Computed values

[r2SCAN meta-GGA] amorphous In-Ga oxide (In:Ga = 1:1), O atom (bonded to 4 In; 3.07 Å from the defect) at an O vacancy (charge +2; the missing O was bonded to 2 In and 1 Ga; nearest metals In at 2.3 Å, In at 2.4 Å, Ga at 3.3 Å, In at 3.4 Å and In at 3.6 Å) (remark: not checked against measurements; a learned potential made the glass; without the cell's charged background, about 0.2 eV higher per unit of positive charge; with the core hole its sign may differ): initial-state chemical shift of the O 1s binding energy from its mean in the defect-free film = 0.66 eV, defect-induced initial-state shift in the O 1s binding energy of the same atom = 0.23 eV
[rev-vdW-DF2//r2SCAN+rVV10] bare MgO(100), etch step NF3(g) → F (on 1 Mg) + NF2 (on 3 Mg and 1 O), with the surface's O-Mg and Mg-O parted (NF3 breaking its N-F bond), 1.41 nm² cell (remark: not checked against measurements): Ea (from the adsorbed state) = 0.85 eV, transition-state energy relative to the separated reactants = 0.62 eV, Ea,rev = 1.35 eV, effective barrier (largest energy rise from an earlier to a later state along the pathway) = 0.85 eV
[HSE06-D3(BJ)//r2SCAN+rVV10] GaN(0001), with three Cl for every four top Ga atoms, etch step *GaCl2 + *N + HF(g) + HF(g) → *GaCl2-F + *N-H + HF(g), where F is shared with Ga and Ga (HF splitting its H-F bond over GaCl2 and N, with a second HF as the proton's relay), 1.05 nm² cell (remark: not checked against measurements; other bonds change too; the polar slab has an unscreened field; the product isn't quite the equation's): overall reaction energy, separated reactants to separated products = 0.76 eV, reaction energy from the separated reactants to the adsorbed products, before desorption = 0.73 eV
[r2SCAN meta-GGA] amorphous ternary oxide containing indium and gallium in a mole ratio of 2 to 1, O atom (bonded to 2 In and 2 Ga; to 1 In and 2 Ga without the defect; 3.25 Å from the defect) at an O vacancy holding one H (charge -1; as H on metal; the missing O was bonded to 2 In and 1 Ga; nearest metals Ga at 1.6 Å, In at 1.9 Å, In at 2.4 Å, In at 3.1 Å and Ga at 3.1 Å) (remark: not checked against measurements; a learned potential made the glass; metals trap two of the electrons, and in HSE06 such forms are almost never as stable as charge +1; without the cell's charged background, about 0.2 eV higher per unit of positive charge; with the core hole its sign may differ): initial-state chemical shift of the O 1s binding energy from its mean in the defect-free film = 0.05 eV, defect-induced initial-state shift in the O 1s binding energy of the same atom = -0.12 eV
[r2SCAN+rVV10//rev-vdW-DF2] decomposition of TaI* to Ta* and I* on the (10-12) surface of TaSi2, Si-terminated and precovered with 15.7 Si per nm², 1.53 nm² cell (remark: the same calculation in rev-vdW-DF2 missed its lab check on clean surfaces' barriers; the surface itself rearranges; counts from the reactant's rearranged layer; the top may be too high, as its layer is in a higher form than the reactant's; the layer is metastable): transition-state energy relative to that on the clean surface, both referenced to the gas phase = -0.97 eV
[rev-vdW-DF2] H adatom on Br-precovered, Si-terminated NbSi2(10-12) (6.5 Br/nm²), 1.53 nm² cell (remark: the surface itself rearranges): shortest H-Si distance (adsorbate H, surface Si) = 1.70 Å, shortest H-Nb distance (adsorbate H, surface Nb) = 1.88 Å
[r2SCAN+rVV10 on rescaled rev-vdW-DF2 geometries] F diffusion in θ-CuAl2 toward the Al-terminated (001) surface, 1.4 F atoms/nm², from its most stable site 2.15 to 5 Å deep to that up to 2.15 Å deep (remark: not checked against measurements): overall energy barrier without zero-point correction = 0.68 eV
[transition-state theory on RPBE//r2SCAN+rVV10] α-cristobalite SiO2(101) surface with 4.9 single silanol groups/nm², reaction O-Si(NMe2)3* + NH3 → O-Si(NH2)(NMe2)2* + HNMe2 (co-reactant's ligand exchange; following O-H* + Si(NMe2)4 → O-Si(NMe2)3* + HNMe2; the grafted Si is bonded to one O of the surface), 1.63 nm² cell (remark: r2SCAN+rVV10 missed its lab check on barriers; a higher saddle may lie on the way): log10(k/s⁻¹) from the adsorbed state at 300 °C = -6.2, log10(k/s⁻¹) from the adsorbed state at 400 °C = -3.8
[r2SCAN meta-GGA] MoSi2 [I4/mmm], free-standing 1.19 nm thick (101) film, 12 atomic layers, both faces Si-terminated and cut 0.99 Å above the next Mo layer, with 7.4 H atoms/nm² adsorbed in an ordered layer on the top face, 300 K, current along [1-1-1] (remark: not checked against measurements): Sharvin conductance per width GSh/W at a Fermi-level offset of -0.2 eV = 3.80 G₀/nm, Sharvin conductance per width GSh/W at a Fermi-level offset of -0.1 eV = 4.26 G₀/nm, Sharvin conductance per width GSh/W at a Fermi-level offset of +0.1 eV = 4.04 G₀/nm, Sharvin conductance per width GSh/W at a Fermi-level offset of +0.2 eV = 4.08 G₀/nm
[HSE06 ΔSCF] HfO2/SiO2 on strained Si0.75Ge0.25(001) with the in-plane lattice constant of Si, Si atom (bonded to 3 Si at 2.31 to 2.33 Å and 1 Ge at 2.37 Å; 4.0 Å from the defect's centre; 6.0 Å into the Si0.75Ge0.25 from the Si0.75Ge0.25/SiO2 interface at the channel's upper face) at C on Si's site with added H (charge 0; spin moment 1 μB; 3.1 Å into the Si0.75Ge0.25 from the Si0.75Ge0.25/SiO2 interface at the channel's upper face) in a stack (remark: atoms' shifts narrowly missed their lab check; one small model of the interface; the alloy is an ordered stand-in; the mean of any spin-split line; the frozen core made Si's shifts 12% too large in test molecules): Si 2p BE shift (reference: mean line position inside defect-free Si0.75Ge0.25) = -0.13 eV
[B3LYP-D4/C-PCM] first intermediate in the aqueous cleavage of the Ge-Ge bond of Ge(OH)2F-GeH3 (a cluster model of germanium) by water, 3 further explicit waters, in pure water, associative path; at this point: adduct: length of the Ge–Ge bond to the leaving group = 2.438 Å
[LAK on r2SCAN geometries] a-InGaZnO4 (cooling rate 270 K/ps), In atom (neighbours O at 2.06, 2.07, 2.15, 2.27 and 2.36 Å; nearest metal Zn at 3.05 Å; 5.45 Å from the defect) at an O vacancy holding one H (charge 0; as H on metal; the missing O was bonded to 2 In, 1 Ga and 1 Zn; nearest metals In at 2.1 Å, Zn at 2.2 Å, In at 2.3 Å, Ga at 3.2 Å and Ga at 3.4 Å) (remark: a learned potential made the glass; it may ionize in a larger cell; this form is never the stable one in HSE06): l = 0 component of the spin population in the atom's PAW augmentation sphere = 0.003 electrons, p-projected spin density integrated over the atomic PAW sphere = 0.001 electrons, d contribution to the atomic spin moment inside the PAW sphere = 0.000 electrons
[optB88-vdW//rev-vdW-DF2] HfI3 on the mixed hafnium/nitrogen-terminated HfN (100) surface (remark: the same calculation in rev-vdW-DF2 missed its lab check on binding energies): Gibbs free energy change on adsorption (harmonic) at 200 °C and 10 Pa = -3.25 eV, Gibbs free energy change on adsorption (harmonic) at 300 °C and 10 Pa = -2.96 eV, Gibbs free energy change on adsorption (harmonic) at 400 °C and 10 Pa = -2.67 eV
[r2SCAN+rVV10] (100)-cut slab of B1-AlN (Fm-3m) with 8 cationic layers and vacuum on both sides, 2×2 cell, with 3 H2O taken up on each face per 32 Å² cell (remark: not checked against measurements; it may have no barrier to the lower form; only metastable): mean cation–N bond length for 5-coordinate N at the surface = 1.96 Å, average q_Bader of surface N bound to 5 cations = -2.42 e, average metal–NH2 bond length of surface μ_1-NH2 = 1.88 Å, average net charge from Bader analysis of surface NH2 coordinated to 1 metal center = -0.78 e, average metal–NH3 bond length of surface μ_1-NH3 = 1.99 Å, average net charge from Bader analysis of surface NH3 coordinated to 1 metal center = -0.01 e
[transition-state theory with Eckart tunneling on ωB97M-V//ωB97X-D3(BJ)] gas-phase protolysis MgCp2 + HCl → MgCpCl + CpH (remark: this method missed its lab check on rates; a lower saddle may exist): log10 k at 100 °C (high-pressure limit, k in cm³ molecule⁻¹ s⁻¹) = -15.6, log10 k at 200 °C (high-pressure limit, k in cm³ molecule⁻¹ s⁻¹) = -14.9, log10 k at 300 °C (high-pressure limit, k in cm³ molecule⁻¹ s⁻¹) = -14.4, log10 k at 400 °C (high-pressure limit, k in cm³ molecule⁻¹ s⁻¹) = -14.0
[r2SCAN on HSE06 geometries] ordered Hf0.5Zr0.5O2 [Pc], strontium–titanium complex (Sr_{Hf}–Ti_{Hf}), polar orthorhombic phase, Hf and Zr in alternate (001) planes, charge -1, spin 1/2, about C1 symmetry, nucleus: Zr with 7 O at 2.02 to 2.40 Å, 2.1 Å from the atom with the most spin (remark: this charge is never the stable one): quadrupole interaction constant eQV_zz/h for zirconium-91 = 27.1 MHz, spin density integrated over the atom's Voronoi cell = -0.012 electrons
[r2SCAN meta-GGA] amorphous ternary oxide containing indium and zinc in a mole ratio of 1 to 3, O atom (bonded to 4 Zn; 3.88 Å from the defect) at an O vacancy holding two H (charge 0; as two H on metals; the missing O was bonded to 3 In and 1 Zn; nearest metals In at 1.7 Å, Zn at 2.3 Å, In at 2.4 Å, In at 2.7 Å and In at 3.6 Å) (remark: such values missed their lab check; a learned potential made the glass): ¹⁷O quadrupole coupling constant (C_Q) = -2.55 MHz, ηQ = 0.64
[HSE06 hybrid DFT] zircon-type HfSiO4, nitrogen–yttrium complex (N_{O}–Y_{Hf}), charge 0, spin 1, about Cs symmetry, nucleus: O with 1 Si at 1.62 Å, 1 Hf at 2.18 Å and 1 Y at 2.25 Å, 2.67 Å from the atom with the most spin: a_iso(¹⁷O) = -4.65 MHz, anisotropic part b of the ¹⁷O hyperfine interaction (A∥ = a_iso + 2b) = -1.56 MHz, oxygen-17 quadrupole coupling constant (QCC) = -3.04 MHz, quadrupolar asymmetry parameter ηQ = 0.72, spin density integrated over the atom's Voronoi cell = 0.018 electrons, local s-channel spin population (PAW-sphere projection) = 0.001 electrons
[RPBE on rescaled r2SCAN geometries] Rh [Fm-3m], cleavage along a (111) plane doped with Hf at Rh sites, 4.0 Hf per nm² or 1 per 4 primitive cells of the plane, neutral cell, cut between atomic planes 2.19 Å apart (remark: the same calculation in r2SCAN missed its lab check; may be of another magnetic state): segregation energy per Hf atom from the bulk to the relaxed fracture surface (negative for an embrittler) = 0.14 eV, change in relaxed work of separation ΔW_sep/W_sep,0 relative to the pure crystal = 2.4 %
[PBEsol ΔSCF on r2SCAN+rVV10 geometries] adsorbate-free Mo (110) facet, C atom (bonded to 3 H and C; one of 4 alike) of intact adsorbed Zr(NEtMe)4, coverage 0.65 per nm² (remark: not checked against measurements; a charge-transfer final state, so the main line may lie higher): core-level C 1s binding-energy shift (relative to C bonded to 3 H and C in gaseous Zr(NEtMe)4, after adding the adsorbate-free surface's work function) = 0.01 eV
[r2SCAN + T-matrix and Boltzmann transport] GaSb-I, substitutional sulfur on the antimony site, charge +1, no free-carrier scattering, 1e20 defects/cm³ (remark: this method missed its lab check on dopants that give free carriers; the defect's scattering is probably a little low): average phonon-defect scattering rate at 0.5 THz = 0.038 ns⁻¹, average phonon-defect scattering rate at 1 THz = 0.67 ns⁻¹, average phonon-defect scattering rate at 1.5 THz = 9.6 ns⁻¹, average phonon-defect scattering rate at 2 THz = 46 ns⁻¹, average phonon-defect scattering rate at 3 THz = 17 ns⁻¹
[HISS] Pt on Si's site near the interface of pseudomorphic Si0.75Ge0.25 on Si(001), 2.1 Å into the Si0.75Ge0.25 from interface 1, at a site bonded to 4 Si (remark: one site in one model; one charge is only metastable): thermodynamic charge-state transition energy (+2/+1) from the valence band top of Si0.75Ge0.25 = -0.19 eV, thermodynamic charge-state transition energy (-1/-2) from the valence band top of Si0.75Ge0.25 = 1.19 eV
[ωB97M-V//r2SCAN+rVV10] F-terminated m-HfO2(-111) (18.3 F nm⁻²), ligand transfer F* + TiCl4 → Cl* + TiFCl3, which hands Cl to a top Hf atom (originally bonded to 5 F and 3 O), 1.31 nm² cell (remark: not checked against measurements; the starting site has a lower form; the surface is metastable, as it has a lower form): energy of the most strongly bound state found relative to the separated reactants = -1.24 eV
[ωB97X-D3(BJ)] reactant complex of the gas-phase ligand exchange Cu(dmap)2 + Zn(C2H5)2 → Cu(C2H5)(dmap) + Zn(C2H5)(dmap), doublet; dmap: 1-dimethylamino-2-propoxide: copper–oxygen distance for the bond that the reaction cleaves = 1.91 Å, Cu-O Mayer bond order (bond broken by the reaction) = 1.00, zinc–carbon distance for the bond that the reaction cleaves = 2.00 Å, Zn-C Mayer bond order (bond broken by the reaction) = 0.94, Cu–C separation for the bond created by the reaction = 3.74 Å, Mayer bond order of the new Cu–C bond made by the reaction = 0.00